With DFT (r2SCAN), we obtain for C1 Co1 Si2 W1 Y2 (Cm, no. 8) a reflectance at 450 nm of 47 %, a reflectance at 550 nm of 46 %, a reflectance at 633 nm of 48 % and a reflectance at 650 nm of 48 %.
Calculations on Al2 In1 Pd5 (I4/mmm, no. 139) with DFT (r2SCAN) yield a reflectance at 450 nm of 46 %, a reflectance at 550 nm of 59 %, a reflectance at 633 nm of 64 % and a reflectance at 650 nm of 65 %.
Calculations on In1 Te5 (Cm, no. 8) with r2SCAN+rVV10 yield a reflectance at 450 nm of 79 %, a reflectance at 550 nm of 77 %, a reflectance at 633 nm of 76 % and a reflectance at 650 nm of 75 %.
Calculations on O1 Ti3 (Cmmm, no. 65) with DFT (r2SCAN) yield a reflectance at 450 nm of 55 %, a reflectance at 550 nm of 58 %, a reflectance at 633 nm of 57 % and a reflectance at 650 nm of 58 %.
Calculations on Cd3 Sc1 (P6_3/mmc, no. 194) with DFT (r2SCAN) yield a reflectance at 450 nm of 49 %, a reflectance at 550 nm of 53 %, a reflectance at 633 nm of 58 % and a reflectance at 650 nm of 59 %.
With DFT (r2SCAN), we obtain for Y2CoCuGe4 (Amm2) a reflectance at 450 nm of 50 %, a reflectance at 550 nm of 48 %, a reflectance at 633 nm of 52 % and a reflectance at 650 nm of 52 %.
Calculations on B5 Eu2 Os3 (C2, no. 5) with DFT (r2SCAN) yield a reflectance at 450 nm of 41 %, a reflectance at 550 nm of 41 %, a reflectance at 633 nm of 42 % and a reflectance at 650 nm of 41 %.
With DFT (r2SCAN), we obtain for Ba3 In2 Zn9 (Immm, no. 71) a reflectance at 450 nm of 65 %, a reflectance at 550 nm of 65 %, a reflectance at 633 nm of 62 % and a reflectance at 650 nm of 61 %.
Calculations on HfCoRhIn (F-43m) with DFT (r2SCAN) yield a reflectance at 450 nm of 42 %, a reflectance at 550 nm of 47 %, a reflectance at 633 nm of 45 % and a reflectance at 650 nm of 45 %.
With r2SCAN+rVV10, we obtain for La2N (R-3m) a reflectance at 450 nm of 26 %, a reflectance at 550 nm of 42 %, a reflectance at 633 nm of 57 % and a reflectance at 650 nm of 57 %.
Calculations on Al3 Au1 Ta2 (P6_3/mmc, no. 194) with DFT (r2SCAN) yield a reflectance at 450 nm of 51 %, a reflectance at 550 nm of 54 %, a reflectance at 633 nm of 51 % and a reflectance at 650 nm of 50 %.
Calculations on Mn2Co2NiIrAl2 (P-4m2) with DFT (r2SCAN) yield a reflectance at 450 nm of 47 %, a reflectance at 550 nm of 50 %, a reflectance at 633 nm of 47 % and a reflectance at 650 nm of 47 %.